Simulation summary

Formula; System; Functional; Remark; ⁷¹Ga quadrupolar coupling constant C_Q [MHz]; Asymmetry ηQ of the quadrupole coupling tensor
underdense amorphous InGaZnO₄ of density 4.75 g/cm³; "Ga atom (neighbours O at 1.83, 1.84 and 1.84 Å; H at 1.60 Å; nearest metal Zn at 2.94 Å; 1.6 Å from the defect) at an O vacancy holding one H (charge -1; as H on metal; the missing O was bonded to 1 Ga and 3 Zn; nearest metals Ga at 1.7 Å, Zn at 1.8 Å, Zn at 2.1 Å, Ga at 3.7 Å and In at 3.7 Å)"; r2SCAN meta-GGA; "such values missed their lab check; a learned potential made the glass; it may ionize in a larger cell; metals trap two of the electrons, and in HSE06 such forms are almost never as stable as charge +1"; 15.3; 0.59